Computed values

Pd12 Zn1 Zr3 in P4/mmm / r2SCAN meta-GGA / mass density: 10.71 g/cc / formation energy with respect to competing phases: -4 meV/atom / E_coh: 4.98 eV/atom / DOS at E_F: 0.30 per eV per atom
TlSr8Cu15O16 in C2, no spin / HSE06 hybrid DFT / enthalpy of formation: -1.41 eV/atom
Co7 Fe1 in P-6m2 / r2SCAN meta-GGA / enthalpy of formation: 0.05 eV/atom
Zr2O in P312, (10-10) surface / DFT (PBEsol) / surface energy per unit area: 1.99 J/m^2